Simulation summary

r2SCAN, from the optical spectrum run on tetragonal HfMoSi (P4/nmm, No. 129) finished: plasma frequency of the Drude term = 4.55 eV
r2SCAN, from the optical spectrum run on hexagonal RhNb3Se6 (P6322, No. 182) finished: plasma frequency of the Drude term = 1.36 eV
r2SCAN, from the optical spectrum run on trigonal Pb3Zn17S17 (P3m1, No. 156), wavelength: 555, thickness: 200 finished: plasma frequency of the Drude term = 2.16 eV
r2SCAN, from the optical spectrum run on rhombohedral In2TeS (R-3m, No. 166) finished: plasma frequency of the Drude term = 5.97 eV